First-principles data

With rev-vdW-DF2, we obtain for the reaction MoH2(EtCp)2(g) + 14 H2O(g) → Mo(s) + 14 CO(g) + 24 H2(g) (remark: this method missed its lab check, putting depositions too far uphill) a ZPE-uncorrected reaction energy (electronic energies only) of 24.55 eV, a Gibbs free energy change at 200 °C for gaseous reactants and products each at 1 bar of 5.03 eV, a Gibbs free energy change at 300 °C for gaseous reactants and products each at 1 bar of 2.00 eV and a Gibbs free energy change at 400 °C for gaseous reactants and products each at 1 bar of -1.07 eV.
With rev-vdW-DF2, we obtain for the reaction RhCp(CO)2(g) + 5/2 O3(g) → Rh(s) + 3/4 CpH(g) + CO2(g) + 9/4 CO(g) + 5/2 O2(g) + 1/4 H2O(g) (remark: this method missed its lab check, putting depositions too far uphill) a ZPE-uncorrected reaction energy (electronic energies only) of -6.83 eV, a Gibbs free energy change at 200 °C for gaseous reactants and products each at 1 bar of -9.13 eV, a Gibbs free energy change at 300 °C for gaseous reactants and products each at 1 bar of -9.59 eV and a Gibbs free energy change at 400 °C for gaseous reactants and products each at 1 bar of -10.04 eV.
Calculations on the reaction Ru(CH2CHCH2)2(cod)(g) + 3/2 (CH3)3CNH2(g) → Ru(s) + 37/6 CH3CHCH2(g) + 3/2 HCN(g) (cod: 1,5-cyclooctadiene) with r²SCAN+rVV10//rev-vdW-DF2 (remark: this method missed its lab check, putting depositions too far uphill) yield a ZPE-uncorrected reaction energy (electronic energies only) of 4.28 eV, a Gibbs free energy change at 200 °C for gaseous reactants and products each at 1 bar of -1.18 eV, a Gibbs free energy change at 300 °C for gaseous reactants and products each at 1 bar of -2.21 eV and a Gibbs free energy change at 400 °C for gaseous reactants and products each at 1 bar of -3.23 eV.